{"compound": "clean Cu(111) vs. SiOCH modelled as methylated a-SiO₂ with 2.8 Si-CH₃/nm² and 1.4 OH/nm²", "system": "initial uptake of TiBr4 with no inhibitor, P_prec = 10 Pa", "method": "transition-state theory on r²SCAN+rVV10 (no better than guessing on published processes)", "remark": "this method missed its lab check on sticking probabilities; first steps on ideal surfaces, not a film's selectivity; one patch of a glass that a learned potential made; the limits are for a further step that takes 1 s or no time; the slab may have a lower form; this approach missed its lab check on selectivity; uptake on Cu(111) is rough", "lower limit of log10 of the uptake rate on Cu(111) over that on SiOCH (400 °C)": 1.8, "lower limit of log10 of the uptake rate on Cu(111) over that on SiOCH (550 °C)": -0.7, "upper limit of log10 of the uptake rate on Cu(111) over that on SiOCH (400 °C)": 4.1, "upper limit of log10 of the uptake rate on Cu(111) over that on SiOCH (550 °C)": 4.1}
{"compound": "a free-standing (100) film of 6 cation layers cut from non-polar orthorhombic (Pbcn) ZrO2", "system": "indexed on a 5.0 × 5.6 × 5.2 Å cell, at +3% biaxial strain, bare", "method": "one-shot HSE06 on r²SCAN+rVV10 orbitals and geometries", "remark": "not checked against measurements; the Pbcn crystal isn't quite a minimum; the k-mesh can miss a band edge", "ionisation energy (mean of both faces) [eV]": 8.43, "electron affinity (mean of both faces) [eV]": 2.65, "theoretical band gap (counting any surface states) [eV]": 5.77}